Relaxed structures from a DFT study of interstitial N at the Si core of the basal 90° Shockley partial in SiC (P63mc)

They can include metastable forms and reference structures, such as a clean host or a free molecule. Learned potentials proposed many of the starting structures, and made any amorphous part.

The defect in the dipole's cell (C448NSi448, charge -1), relaxed in r2SCAN:
897
Lattice="19.5527 -20.1928 -1.5565 17.7566 20.1928 1.5522 0 0 12.3107" pbc="T T T"
Si 8.978 -2.388 -0.184
C 8.893 -5.507 -0.062
C 17.585 -17.968 -0.009
Si 19.371 -17.344 -0.006
C 19.455 -15.45 -0.008
Si 15.933 -14.806 -0.01
Si 21.242 -14.823 -0.01
C 15.967 -12.913 -0.01
C 21.283 -12.92 -0.012
Si 14.202 -12.287 -0.011
Si 19.51 -12.29 -0.011
Si 24.853 -12.302 -0.02
C 14.203 -10.41 -0.012
C 19.52 -10.397 -0.011
C 24.867 -10.39 -0.015
Si 12.428 -9.799 -0.013
Si 17.74 -9.77 -0.01
Si 28.436 -9.751 -0.016
Si 23.085 -9.749 -0.012
C 12.411 -7.923 -0.018
C 17.719 -7.876 -0.01
C 23.078 -7.839 -0.01
C 28.452 -7.822 -0.01
Si 8.886 -7.356 -0.035
Si 14.17 -7.289 -0.012
Si 19.488 -7.241 -0.009
Si 24.861 -7.183 -0.01
Si 30.255 -7.212 -0.011
C 14.129 -5.411 -0.008
C 19.431 -5.351 -0.007
C 24.829 -5.273 -0.007
C 30.301 -5.315 -0.009
Si 10.647 -4.89 -0.019
Si 5.417 -4.812 -0.02
Si 15.872 -4.752 -0.006
Si 21.195 -4.702 -0.009
Si 32.127 -4.704 0
Si 26.618 -4.579 0.018
C 10.655 -3.059 -0.009
C 5.501 -2.926 -0.018
C 15.769 -2.86 0.001
C 21.069 -2.807 -0.009
C 32.297 -2.814 0.025
Si 13.986 -2.257 0.003
Si 3.802 -2.237 0.012
Si 19.253 -2.196 -0.005
Si 24.593 -2.096 0.024
Si 30.539 -2.143 0.01
C 13.778 -0.368 0.027
C 19.036 -0.311 -0.002
C 36.028 -0.306 -0.001
C 26.489 -2.65 0.093
C 4.064 -0.344 0.073
Si 5.937 0.245 0.123
Si 11.987 0.228 0.071
Si 27.124 0.555 0.355
Si 9.405 0.205 1.202
C 8.079 -3.029 1.363
Si 25.049 0.548 1.408
C 8.965 2.096 1.413
C 20.237 -17.98 1.536
C 22.121 -15.464 1.531
C 16.804 -15.438 1.529
Si 18.581 -14.812 1.529
Si 23.919 -14.847 1.522
C 13.323 -12.892 1.529
C 18.622 -12.915 1.528
C 23.954 -12.934 1.521
Si 16.853 -12.288 1.528
Si 22.178 -12.292 1.526
C 11.548 -10.418 1.527
C 16.858 -10.403 1.528
C 22.191 -10.391 1.527
C 27.541 -10.402 1.522
Si 9.773 -9.812 1.524
Si 15.082 -9.784 1.528
Si 20.408 -9.761 1.528
Si 25.763 -9.744 1.524
C 9.766 -7.946 1.512
C 15.061 -7.899 1.526
C 20.39 -7.861 1.53
C 25.765 -7.822 1.528
Si 11.53 -7.331 1.526
Si 16.822 -7.261 1.529
Si 22.167 -7.221 1.529
Si 27.554 -7.171 1.529
C 6.263 -5.457 1.516
C 11.51 -5.468 1.529
C 16.769 -5.375 1.532
C 22.114 -5.327 1.53
C 27.561 -5.249 1.536
Si 8.035 -4.878 1.458
Si 13.242 -4.791 1.53
Si 18.522 -4.727 1.532
Si 23.889 -4.665 1.532
Si 29.402 -4.656 1.524
C 2.907 -2.871 1.544
C 13.166 -2.9 1.541
C 18.402 -2.834 1.535
C 23.744 -2.772 1.545
C 29.477 -2.766 1.51
Si 6.381 -2.357 1.526
Si 11.397 -2.313 1.526
Si 16.603 -2.218 1.542
Si 21.917 -2.169 1.538
Si 33.184 -2.183 1.549
C 21.66 -0.288 1.537
C 33.392 -0.289 1.516
Si 19.871 0.331 1.544
Si 35.178 0.332 1.533
Si 29.939 0.371 1.511
C 19.706 2.224 1.544
C 24.887 2.402 1.549
Si 5.183 2.8 1.545
Si 10.748 2.758 1.515
Si 16.144 2.821 1.546
Si 21.45 2.871 1.543
Si 31.852 2.877 1.542
C 5.249 4.701 1.536
C 10.685 4.661 1.531
C 16.061 4.712 1.542
C 21.384 4.756 1.547
C 31.917 4.768 1.544
Si 7.056 5.313 1.509
Si 12.466 5.316 1.539
Si 17.831 5.356 1.543
Si 28.421 5.444 1.545
C 7.078 7.235 1.527
C 12.442 7.226 1.541
C 17.795 7.251 1.543
C 23.112 7.29 1.549
C 28.422 7.314 1.543
Si 10.654 7.857 1.538
Si 16.012 7.869 1.543
Si 21.338 7.89 1.545
Si 26.649 7.911 1.548
C 10.66 9.773 1.542
C 16.01 9.762 1.544
C 21.329 9.768 1.543
C 26.644 9.774 1.539
Si 14.234 10.398 1.545
Si 19.559 10.397 1.544
Si 24.869 10.382 1.54
C 24.869 12.25 1.535
C 14.263 12.301 1.549
C 19.578 12.287 1.545
Si 16.05 12.927 1.548
Si 21.352 12.899 1.543
C 21.399 14.781 1.544
Si 27.672 -2.076 1.562
C 11.153 -0.423 1.592
C 1.357 -0.316 1.554
C 16.379 -0.332 1.559
Si 3.16 0.304 1.57
Si 14.562 0.283 1.583
C 3.357 2.196 1.553
C 14.373 2.177 1.55
C 30.077 2.272 1.557
Si 26.647 2.994 1.598
C 26.653 4.85 1.574
Si 23.136 5.413 1.554
C 16.116 14.819 1.552
Si 17.908 15.449 1.552
C 18.034 17.344 1.559
Si 16.288 17.991 1.559
C 28.151 -0.23 1.701
C 6.751 -0.521 1.759
C 8.281 -0.527 2.473
Si 8.813 -2.358 2.907
Si 8.886 -7.343 3.046
C 8.883 -5.482 3.02
Si 10.621 -4.835 3.05
Si 24.678 -2.111 3.04
C 30.822 -0.257 3.021
C 24.383 -0.23 3.002
Si 7.94 2.722 2.973
C 7.953 4.645 3.026
C 17.575 -17.968 3.07
Si 19.366 -17.343 3.072
C 19.452 -15.449 3.069
Si 15.944 -14.791 3.069
Si 21.239 -14.822 3.067
C 15.974 -12.904 3.069
C 21.282 -12.919 3.065
Si 14.204 -12.288 3.07
Si 19.509 -12.29 3.067
Si 24.855 -12.305 3.058
C 14.205 -10.412 3.068
C 19.519 -10.397 3.068
C 24.868 -10.393 3.063
Si 12.431 -9.803 3.065
Si 17.74 -9.771 3.068
Si 23.085 -9.751 3.066
Si 28.435 -9.751 3.063
C 12.418 -7.933 3.06
C 17.718 -7.878 3.068
C 23.078 -7.84 3.067
C 28.446 -7.822 3.071
Si 14.172 -7.29 3.064
Si 19.487 -7.243 3.069
Si 24.862 -7.188 3.067
Si 30.244 -7.204 3.075
C 14.131 -5.412 3.065
C 19.43 -5.353 3.071
C 24.833 -5.279 3.066
C 30.275 -5.291 3.084
Si 5.418 -4.818 3.065
Si 15.871 -4.75 3.071
Si 21.195 -4.705 3.07
Si 32.104 -4.702 3.075
Si 26.629 -4.605 3.069
C 5.509 -2.94 3.073
C 10.578 -2.939 3.056
C 15.764 -2.856 3.078
C 21.063 -2.814 3.074
C 32.205 -2.809 3.079
C 26.578 -2.677 3.064
Si 13.976 -2.25 3.085
Si 3.799 -2.247 3.082
Si 19.251 -2.199 3.076
Si 30.425 -2.118 3.065
C 13.691 -0.368 3.14
C 3.982 -0.348 3.112
C 19.026 -0.315 3.075
C 36.021 -0.304 3.084
Si 5.771 0.242 3.147
Si 0.515 0.321 3.099
Si 17.233 0.31 3.087
Si 32.569 0.35 3.055
Si 22.534 0.363 3.05
C 6.07 2.134 3.068
C 11.656 2.119 3.086
C 17.057 2.204 3.083
C 32.708 2.247 3.08
C 22.337 2.252 3.081
C 27.515 2.375 3.143
Si 2.489 2.832 3.095
Si 13.446 2.782 3.089
Si 18.811 2.845 3.08
Si 24.055 2.936 3.101
Si 34.482 2.863 3.079
Si 29.271 2.983 3.089
C 13.372 4.681 3.08
C 18.731 4.732 3.081
C 24.018 4.808 3.102
C 29.294 4.84 3.083
Si 9.757 5.282 3.065
Si 15.152 5.335 3.082
Si 20.491 5.377 3.083
Si 25.775 5.446 3.107
Si 31.065 5.423 3.082
C 9.757 7.21 3.075
C 15.12 7.237 3.082
C 20.458 7.265 3.083
C 25.764 7.313 3.092
Si 7.978 7.87 3.069
Si 13.333 7.859 3.082
Si 18.68 7.879 3.082
Si 23.991 7.906 3.087
Si 29.307 7.908 3.083
C 13.336 9.762 3.084
C 18.674 9.765 3.082
C 23.984 9.772 3.08
Si 11.558 10.417 3.084
Si 16.902 10.397 3.083
Si 22.213 10.391 3.081
C 11.582 12.332 3.091
C 16.928 12.294 3.086
C 22.222 12.271 3.08
Si 13.38 12.942 3.09
Si 18.707 12.917 3.085
Si 23.995 12.867 3.074
C 13.441 14.835 3.097
C 18.768 14.806 3.089
Si 20.551 15.428 3.086
Si 15.248 15.462 3.095
C 15.385 17.357 3.107
Si 18.931 17.979 3.099
Si 11.816 0.219 3.187
Si 27.868 0.558 3.422
Si 8.342 0.214 4.294
C 8.065 -3.008 4.497
Si 29.964 0.526 4.476
C 8.795 2.083 4.503
C 20.234 -17.978 4.61
Si 22.038 -17.358 4.612
C 22.119 -15.462 4.605
C 16.801 -15.441 4.609
Si 18.58 -14.814 4.609
Si 23.918 -14.845 4.598
C 13.32 -12.9 4.609
C 18.621 -12.916 4.607
C 23.954 -12.934 4.597
Si 16.853 -12.289 4.609
Si 22.177 -12.292 4.603
C 11.549 -10.418 4.605
C 16.858 -10.403 4.608
C 22.191 -10.391 4.605
C 27.54 -10.403 4.6
Si 9.774 -9.814 4.599
Si 15.082 -9.783 4.606
Si 20.408 -9.761 4.606
Si 25.762 -9.745 4.603
C 9.767 -7.949 4.585
C 15.061 -7.897 4.605
C 20.392 -7.859 4.607
C 25.763 -7.822 4.607
Si 11.529 -7.329 4.59
Si 16.822 -7.261 4.607
Si 22.17 -7.218 4.607
Si 27.548 -7.167 4.612
C 6.264 -5.463 4.598
C 11.508 -5.463 4.583
C 16.768 -5.375 4.609
C 22.124 -5.321 4.608
C 27.539 -5.237 4.624
Si 8.026 -4.87 4.557
Si 13.248 -4.803 4.604
Si 18.521 -4.728 4.61
Si 23.905 -4.661 4.606
Si 29.348 -4.603 4.609
C 2.913 -2.866 4.622
C 13.18 -2.922 4.613
C 18.398 -2.836 4.613
C 23.804 -2.759 4.597
C 29.348 -2.635 4.606
Si 11.416 -2.366 4.626
Si 6.385 -2.299 4.609
Si 16.602 -2.219 4.617
Si 21.941 -2.169 4.602
Si 33.142 -2.18 4.612
C 1.375 -0.316 4.645
C 16.391 -0.333 4.623
C 21.674 -0.29 4.58
C 33.369 -0.288 4.614
Si 14.586 0.285 4.64
Si 19.876 0.329 4.602
Si 35.166 0.332 4.622
Si 25.104 0.391 4.595
C 3.372 2.191 4.636
C 14.388 2.179 4.623
C 19.705 2.222 4.616
C 24.943 2.29 4.629
C 30.131 2.379 4.625
Si 10.679 2.686 4.599
Si 5.203 2.786 4.629
Si 16.151 2.824 4.621
Si 21.448 2.868 4.616
Si 31.884 2.923 4.622
C 10.652 4.62 4.61
C 5.256 4.691 4.616
C 16.064 4.714 4.62
C 21.382 4.755 4.62
C 26.654 4.833 4.647
C 31.936 4.799 4.621
Si 7.063 5.3 4.588
Si 12.448 5.296 4.616
Si 17.833 5.357 4.62
Si 23.131 5.421 4.627
Si 28.421 5.436 4.633
C 7.08 7.227 4.604
C 12.434 7.215 4.618
C 17.796 7.251 4.621
C 23.109 7.295 4.624
C 28.423 7.308 4.625
Si 10.651 7.857 4.615
Si 16.012 7.869 4.62
Si 21.336 7.893 4.622
Si 26.649 7.91 4.627
C 10.658 9.773 4.62
C 16.01 9.762 4.621
C 21.328 9.769 4.62
C 26.644 9.772 4.616
Si 14.234 10.4 4.622
Si 19.559 10.396 4.621
Si 24.87 10.384 4.617
C 14.263 12.303 4.627
C 19.578 12.285 4.623
C 24.87 12.254 4.612
Si 16.051 12.926 4.626
Si 21.352 12.898 4.621
C 16.116 14.818 4.631
C 21.399 14.778 4.622
Si 17.909 15.449 4.63
C 18.034 17.347 4.64
Si 16.286 17.992 4.64
Si 27.376 -2.06 4.671
C 6.599 -0.401 4.689
Si 3.188 0.3 4.669
Si 26.659 2.971 4.672
C 11.023 -0.536 4.836
C 26.878 -0.228 4.784
C 9.483 -0.555 5.514
Si 8.978 -2.388 5.972
C 17.58 -17.969 6.146
Si 19.368 -17.345 6.149
C 19.454 -15.451 6.147
Si 15.932 -14.807 6.148
Si 21.241 -14.823 6.146
C 15.967 -12.913 6.146
C 21.283 -12.92 6.143
Si 14.201 -12.288 6.147
Si 19.51 -12.29 6.145
Si 24.853 -12.303 6.136
C 14.203 -10.411 6.145
C 19.52 -10.397 6.145
C 24.867 -10.392 6.142
Si 12.428 -9.799 6.143
Si 17.74 -9.771 6.146
Si 23.084 -9.75 6.144
Si 28.435 -9.752 6.141
C 12.411 -7.923 6.137
C 17.719 -7.877 6.146
C 23.077 -7.84 6.146
C 28.446 -7.823 6.148
Si 8.886 -7.357 6.121
Si 14.17 -7.289 6.144
Si 19.488 -7.242 6.146
Si 24.86 -7.188 6.148
Si 30.243 -7.204 6.139
C 8.893 -5.507 6.093
C 14.128 -5.411 6.147
C 19.432 -5.352 6.147
C 30.272 -5.291 6.136
Si 10.647 -4.89 6.137
Si 5.418 -4.813 6.135
Si 15.872 -4.752 6.149
Si 21.197 -4.704 6.145
Si 32.097 -4.694 6.144
C 10.655 -3.058 6.147
C 5.503 -2.926 6.138
C 21.069 -2.81 6.139
C 32.184 -2.791 6.141
Si 19.253 -2.198 6.147
Si 30.384 -2.113 6.136
C 19.035 -0.313 6.149
C 24.217 -0.255 6.101
C 30.641 -0.224 6.089
Si 22.473 0.354 6.127
Si 32.495 0.36 6.133
C 11.683 2.12 6.142
C 22.329 2.251 6.149
Si 7.952 2.726 6.091
C 7.957 4.648 6.126
Si 9.757 5.285 6.145
Si 7.978 7.87 6.147
C 24.83 -5.278 6.153
Si 26.624 -4.604 6.189
C 15.767 -2.86 6.156
Si 13.985 -2.257 6.159
Si 3.805 -2.237 6.167
Si 24.639 -2.109 6.167
C 13.777 -0.369 6.183
C 4.065 -0.344 6.229
C 36.024 -0.305 6.153
Si 11.987 0.228 6.226
Si 0.507 0.322 6.17
Si 17.227 0.31 6.164
C 6.101 2.143 6.184
C 17.055 2.203 6.161
C 32.694 2.248 6.16
C 27.497 2.357 6.225
Si 13.458 2.794 6.153
Si 18.811 2.842 6.157
Si 24.052 2.939 6.151
Si 29.259 2.929 6.185
Si 34.476 2.86 6.162
C 13.377 4.687 6.156
C 18.731 4.73 6.158
C 24.016 4.809 6.156
C 29.287 4.808 6.172
Si 15.155 5.338 6.157
Si 20.491 5.376 6.159
Si 25.775 5.444 6.178
Si 31.057 5.411 6.164
C 9.758 7.212 6.152
C 15.121 7.238 6.158
C 20.458 7.264 6.16
C 25.764 7.312 6.166
Si 13.333 7.858 6.156
Si 18.681 7.878 6.16
Si 23.991 7.906 6.162
Si 29.307 7.908 6.162
C 13.335 9.761 6.158
C 18.674 9.764 6.16
C 23.984 9.772 6.157
Si 11.558 10.415 6.159
Si 16.902 10.396 6.161
Si 22.213 10.391 6.159
C 11.582 12.33 6.163
C 16.929 12.292 6.163
C 22.222 12.27 6.158
Si 13.379 12.944 6.164
Si 18.709 12.917 6.162
Si 23.996 12.864 6.153
C 13.434 14.841 6.168
C 18.77 14.806 6.165
Si 20.553 15.43 6.164
Si 15.241 15.463 6.167
C 15.357 17.36 6.171
Si 18.938 17.98 6.176
C 26.568 -2.678 6.252
Si 5.938 0.245 6.279
Si 27.153 0.539 6.516
Si 9.405 0.204 7.357
C 8.079 -3.029 7.519
Si 8.035 -4.879 7.614
Si 25.055 0.546 7.561
C 8.965 2.096 7.569
C 20.236 -17.98 7.69
C 22.12 -15.464 7.686
C 16.803 -15.441 7.685
Si 18.579 -14.814 7.685
Si 23.919 -14.847 7.678
C 13.322 -12.897 7.686
C 18.621 -12.916 7.684
C 23.954 -12.934 7.678
Si 16.852 -12.291 7.685
Si 22.178 -12.292 7.682
C 11.548 -10.419 7.683
C 16.858 -10.405 7.684
C 22.191 -10.391 7.683
C 27.541 -10.402 7.679
Si 9.773 -9.813 7.68
Si 15.082 -9.785 7.684
Si 20.408 -9.762 7.684
Si 25.762 -9.744 7.681
C 9.766 -7.947 7.667
C 15.062 -7.9 7.682
C 20.39 -7.862 7.685
C 25.765 -7.823 7.686
Si 11.53 -7.331 7.682
Si 16.822 -7.261 7.685
Si 22.167 -7.221 7.686
Si 27.553 -7.172 7.694
C 6.263 -5.457 7.672
C 11.51 -5.468 7.685
C 16.769 -5.375 7.687
C 22.114 -5.327 7.687
C 27.56 -5.251 7.71
Si 13.242 -4.791 7.685
Si 18.522 -4.727 7.687
Si 23.888 -4.666 7.689
Si 29.4 -4.657 7.697
C 2.906 -2.871 7.697
C 13.166 -2.9 7.697
C 18.403 -2.834 7.688
C 23.744 -2.773 7.679
C 29.475 -2.767 7.715
Si 6.381 -2.358 7.682
Si 11.397 -2.313 7.681
Si 16.603 -2.218 7.696
Si 21.917 -2.17 7.68
Si 33.181 -2.184 7.665
C 11.153 -0.423 7.747
C 1.357 -0.317 7.707
C 16.379 -0.332 7.713
C 21.661 -0.289 7.676
C 33.369 -0.288 7.664
Si 3.16 0.304 7.724
Si 14.562 0.283 7.738
Si 19.872 0.33 7.69
Si 35.165 0.332 7.684
Si 29.914 0.369 7.707
C 3.357 2.196 7.708
C 14.373 2.177 7.705
C 19.707 2.223 7.694
C 30.073 2.266 7.724
C 24.889 2.399 7.705
Si 5.183 2.8 7.7
Si 10.748 2.758 7.671
Si 16.144 2.821 7.7
Si 21.451 2.87 7.69
Si 31.846 2.875 7.709
C 5.249 4.701 7.691
C 10.684 4.661 7.686
C 16.061 4.712 7.697
C 21.384 4.755 7.697
C 31.915 4.766 7.702
C 26.652 4.854 7.725
Si 7.056 5.313 7.664
Si 12.466 5.316 7.695
Si 17.831 5.356 7.697
Si 23.136 5.413 7.701
Si 28.422 5.441 7.711
C 7.078 7.235 7.683
C 12.442 7.226 7.696
C 17.795 7.25 7.698
C 23.112 7.29 7.7
C 28.424 7.311 7.701
Si 10.653 7.856 7.693
Si 16.012 7.868 7.698
Si 21.338 7.89 7.698
Si 26.649 7.91 7.704
C 10.659 9.772 7.696
C 16.01 9.761 7.699
C 21.329 9.767 7.698
C 26.644 9.773 7.694
Si 14.234 10.398 7.698
Si 19.56 10.396 7.699
Si 24.869 10.381 7.696
C 24.869 12.25 7.691
C 14.264 12.299 7.698
C 19.579 12.286 7.7
Si 16.051 12.925 7.7
Si 21.353 12.899 7.698
C 16.117 14.817 7.701
C 21.4 14.78 7.699
Si 17.909 15.448 7.703
C 18.034 17.344 7.706
Si 16.288 17.991 7.702
Si 27.668 -2.075 7.802
Si 26.645 2.999 7.755
C 6.751 -0.521 7.915
C 28.134 -0.232 7.871
C 8.281 -0.527 8.629
Si 8.813 -2.358 9.062
C 24.343 -0.217 9.147
Si 7.94 2.722 9.128
C 17.579 -17.97 9.224
Si 19.366 -17.344 9.227
C 19.452 -15.45 9.224
Si 15.937 -14.801 9.225
Si 21.239 -14.822 9.223
C 15.972 -12.91 9.224
C 21.282 -12.919 9.221
Si 14.204 -12.291 9.225
Si 19.508 -12.29 9.223
Si 24.855 -12.304 9.214
C 14.205 -10.414 9.223
C 19.519 -10.397 9.223
C 24.869 -10.391 9.22
Si 12.431 -9.804 9.221
Si 17.739 -9.772 9.223
Si 23.085 -9.75 9.222
Si 28.436 -9.751 9.22
C 12.418 -7.933 9.215
C 17.718 -7.878 9.224
C 23.077 -7.84 9.224
C 28.452 -7.822 9.229
Si 8.885 -7.344 9.201
Si 14.172 -7.29 9.219
Si 19.487 -7.242 9.224
Si 24.861 -7.185 9.225
Si 30.255 -7.213 9.225
C 8.882 -5.482 9.176
C 14.132 -5.412 9.22
C 19.429 -5.353 9.226
C 24.829 -5.278 9.227
C 30.303 -5.317 9.228
Si 5.417 -4.818 9.221
Si 10.621 -4.835 9.205
Si 15.872 -4.75 9.226
Si 21.193 -4.704 9.225
Si 32.135 -4.715 9.219
Si 26.618 -4.583 9.24
C 5.507 -2.94 9.229
C 10.578 -2.94 9.212
C 15.765 -2.856 9.233
C 21.064 -2.812 9.223
C 32.32 -2.837 9.194
C 26.492 -2.658 9.227
Si 13.976 -2.25 9.241
Si 3.797 -2.247 9.237
Si 19.251 -2.198 9.228
Si 30.578 -2.165 9.188
Si 24.632 -2.102 9.186
C 19.027 -0.313 9.226
C 30.82 -0.299 9.18
C 36.017 -0.305 9.231
Si 0.513 0.32 9.25
Si 17.233 0.311 9.24
Si 32.55 0.346 9.223
Si 22.514 0.369 9.194
C 6.07 2.133 9.223
C 11.657 2.119 9.242
C 17.057 2.204 9.236
C 32.706 2.24 9.238
C 22.325 2.257 9.231
Si 2.488 2.832 9.249
Si 13.447 2.782 9.245
Si 18.811 2.845 9.232
Si 34.476 2.86 9.238
Si 24.039 2.953 9.247
C 7.953 4.645 9.182
C 13.372 4.68 9.236
C 18.732 4.732 9.235
C 24.013 4.82 9.249
C 29.294 4.823 9.246
Si 9.757 5.282 9.22
Si 15.152 5.334 9.237
Si 20.492 5.377 9.236
Si 31.061 5.414 9.244
C 9.757 7.21 9.23
C 15.121 7.237 9.237
C 20.459 7.266 9.237
C 25.764 7.314 9.246
Si 7.978 7.87 9.225
Si 13.333 7.859 9.237
Si 18.681 7.879 9.237
Si 23.99 7.905 9.24
Si 29.308 7.907 9.24
C 13.336 9.762 9.238
C 18.674 9.765 9.237
C 23.983 9.772 9.235
Si 11.558 10.416 9.234
Si 16.902 10.397 9.238
Si 22.212 10.391 9.236
C 11.582 12.332 9.234
C 16.928 12.294 9.239
C 22.221 12.271 9.236
Si 13.38 12.941 9.234
Si 18.707 12.917 9.239
Si 23.995 12.867 9.23
C 13.44 14.833 9.229
C 18.768 14.806 9.242
Si 20.551 15.428 9.24
Si 15.246 15.462 9.237
C 15.383 17.359 9.228
Si 18.93 17.979 9.249
C 13.692 -0.368 9.295
C 3.981 -0.348 9.267
Si 5.771 0.242 9.302
Si 11.816 0.219 9.343
C 27.491 2.393 9.292
Si 29.268 2.951 9.276
Si 25.773 5.447 9.26
Si 27.817 0.575 9.58
Si 8.342 0.214 10.449
C 9.767 -7.949 10.74
Si 11.529 -7.329 10.745
C 11.509 -5.463 10.738
Si 8.026 -4.87 10.712
C 8.064 -3.008 10.652
C 21.662 -0.284 10.735
Si 29.834 0.318 10.656
Si 25.004 0.463 10.748
C 8.794 2.083 10.659
Si 7.063 5.299 10.744
C 20.235 -17.978 10.765
Si 22.039 -17.358 10.768
C 22.12 -15.462 10.76
C 16.803 -15.441 10.764
Si 18.58 -14.814 10.764
Si 23.919 -14.845 10.753
C 13.319 -12.902 10.763
C 18.621 -12.916 10.762
C 23.954 -12.933 10.753
Si 16.852 -12.29 10.763
Si 22.178 -12.292 10.758
C 11.549 -10.418 10.759
C 16.858 -10.404 10.763
C 22.191 -10.391 10.76
C 27.542 -10.403 10.755
Si 9.774 -9.814 10.754
Si 15.082 -9.783 10.761
Si 20.408 -9.76 10.761
Si 25.765 -9.74 10.758
C 15.061 -7.897 10.76
C 20.391 -7.859 10.763
C 25.77 -7.814 10.763
Si 16.822 -7.261 10.762
Si 22.169 -7.217 10.763
Si 27.559 -7.152 10.768
C 6.264 -5.463 10.753
C 16.768 -5.374 10.765
C 22.118 -5.321 10.764
C 27.561 -5.202 10.779
Si 13.248 -4.803 10.759
Si 18.522 -4.727 10.765
Si 23.896 -4.656 10.762
Si 29.417 -4.623 10.765
C 2.908 -2.865 10.778
C 13.181 -2.922 10.769
C 18.402 -2.834 10.768
C 23.778 -2.752 10.754
C 29.759 -2.743 10.75
Si 11.416 -2.366 10.781
Si 6.384 -2.299 10.765
Si 16.604 -2.218 10.772
Si 21.928 -2.164 10.758
Si 33.186 -2.19 10.766
Si 27.129 -1.877 10.829
N 28.785 -1.638 10.765
C 6.598 -0.401 10.844
C 1.372 -0.317 10.798
C 16.394 -0.332 10.779
C 33.383 -0.294 10.765
Si 3.187 0.299 10.824
Si 14.587 0.285 10.796
Si 19.87 0.331 10.757
Si 35.17 0.33 10.774
C 3.371 2.191 10.791
C 14.389 2.179 10.778
C 19.7 2.224 10.771
C 24.899 2.339 10.784
C 30.121 2.294 10.791
Si 10.679 2.686 10.754
Si 5.203 2.785 10.784
Si 16.152 2.824 10.776
Si 21.442 2.872 10.771
Si 31.856 2.888 10.782
Si 26.639 2.974 10.823
C 10.652 4.621 10.766
C 5.256 4.691 10.772
C 16.066 4.713 10.775
C 21.381 4.758 10.775
C 26.647 4.838 10.804
C 31.93 4.78 10.778
Si 12.449 5.296 10.772
Si 17.834 5.357 10.775
Si 23.129 5.425 10.781
Si 28.419 5.431 10.788
C 7.08 7.227 10.76
C 12.434 7.215 10.773
C 17.797 7.251 10.776
C 23.108 7.298 10.779
C 28.422 7.306 10.78
Si 10.652 7.858 10.77
Si 16.013 7.869 10.775
Si 21.335 7.893 10.777
Si 26.649 7.909 10.782
C 10.66 9.773 10.773
C 16.011 9.762 10.776
C 21.327 9.77 10.775
C 26.644 9.772 10.772
Si 14.234 10.401 10.776
Si 19.558 10.397 10.777
Si 24.87 10.383 10.773
C 14.262 12.304 10.776
C 19.577 12.286 10.778
C 24.87 12.254 10.768
Si 16.05 12.928 10.778
Si 21.351 12.898 10.776
C 16.115 14.82 10.779
C 21.398 14.779 10.777
Si 17.908 15.45 10.781
C 18.032 17.347 10.787
Si 16.284 17.991 10.782
C 26.712 -0.095 10.928
C 11.023 -0.536 10.991
C 9.483 -0.555 11.669
Si 7.951 2.726 12.246
C 30.714 -0.255 12.266
C 24.18 -0.238 12.268
Si 0.509 0.322 12.325
Si 17.228 0.311 12.322
Si 22.449 0.362 12.293
Si 32.516 0.356 12.289
C 6.1 2.143 12.34
C 11.683 2.121 12.297
C 17.055 2.204 12.318
C 32.705 2.243 12.317
C 22.316 2.258 12.31
Si 13.459 2.794 12.308
Si 18.811 2.843 12.315
Si 29.262 2.913 12.316
Si 34.478 2.859 12.316
Si 24.034 2.957 12.314
C 7.957 4.648 12.281
C 13.377 4.687 12.311
C 18.732 4.731 12.315
C 24.01 4.821 12.318
C 29.285 4.801 12.323
Si 9.757 5.286 12.3
Si 15.155 5.338 12.312
Si 20.492 5.376 12.316
Si 25.773 5.444 12.336
Si 31.054 5.405 12.314
C 9.758 7.213 12.308
C 15.123 7.238 12.313
C 20.459 7.265 12.316
C 25.764 7.312 12.323
Si 7.978 7.87 12.302
Si 13.334 7.858 12.311
Si 18.681 7.879 12.316
Si 23.99 7.905 12.319
Si 29.307 7.908 12.315
C 13.338 9.76 12.313
C 18.674 9.765 12.316
C 23.983 9.772 12.313
Si 11.561 10.413 12.314
Si 16.901 10.398 12.316
Si 22.212 10.391 12.314
C 11.588 12.323 12.318
C 16.926 12.295 12.318
C 22.221 12.27 12.314
Si 13.383 12.94 12.32
Si 18.706 12.918 12.317
Si 23.995 12.864 12.309
C 13.447 14.834 12.324
C 18.767 14.808 12.32
Si 20.55 15.43 12.319
Si 15.25 15.462 12.322
C 15.388 17.356 12.327
Si 18.932 17.98 12.331
C 27.488 2.366 12.38
